Computed values

compound, system, theory, remark, result
α-cristobalite SiO2(101) surface with 4.9 single silanol groups per nm², "C atom (in a molecule with no bond to the surface; bonded to 3 H and O; one of 3 alike) of intact adsorbed SiPh(OMe)3, areal coverage of 0.61 per square nanometer", PBEsol ΔSCF on r²SCAN+rVV10 geometries, "its lab check passed, but had no case like this", "core-level C 1s binding energy (from the vacuum level of the adsorbate-free surface, calibrated to one measured line) 292.34 eV"
bare α-Al2O3(0001), "C atom (bonded to H and 3 F) of intact adsorbed CHF3, coverage 0.73 per nm²", r²SCAN ΔSCF on r²SCAN+rVV10 geometries, "its lab check passed, but had no case like this; less sure, as electrons probably drifted into a level that the hole pulls down", "core-level C 1s binding energy (from the vacuum level of the adsorbate-free surface, calibrated to one measured line) 298.22 eV"
Mo(110)-(2×1) with 0.5 ML of O in threefold hollow sites, "C atom (bonded to 3 H and N; one of 4 alike) of intact adsorbed SiMe2(NMe2)2, areal coverage of 0.89 per square nanometer", r²SCAN ΔSCF on r²SCAN+rVV10 geometries, "its lab check passed, but had no case like this", "core-level C 1s binding energy (from the Fermi level, calibrated to one measured line) 285.33 eV"
pristine ruthenium (0001) substrate, "C atom (bonded to 3 H and Si; C-Si 1.86 Å; one of 2 alike) of intact adsorbed SiHMe3, areal coverage of 0.99 per square nanometer", RPBE ΔSCF on r²SCAN+rVV10 geometries, "its lab check passed, but had no case like this; at best metastable, as a reacted form is lower", "core-level C 1s binding energy (from the Fermi level, calibrated to one measured line) 284.00 eV"
bare TiSi2 (001) substrate (C54 phase), "C atom (bonded to 3 H and C; C-C 1.52 Å) of intact adsorbed acetylacetone (enol), areal coverage of 0.64 per square nanometer", RPBE ΔSCF on r²SCAN+rVV10 geometries, "its lab check passed, but had no case like this; the thin slab distorts; the surface is metastable, as it has a lower form", "core-level C 1s binding energy (from the Fermi level, calibrated to one measured line) 285.20 eV"
monoclinic HfO2(-111) hydroxylated to 2.3 bridged and 2.3 terminal OH groups/nm², "C atom (bonded to 3 H and Si; one of 2 alike) of intact adsorbed SiMe2(NMe2)2, areal coverage of 0.76 per square nanometer", PBEsol ΔSCF on r²SCAN+rVV10 geometries, "its lab check passed, but had no case like this", "core-level C 1s binding energy (from the vacuum level of the adsorbate-free surface, calibrated to one measured line) 289.45 eV"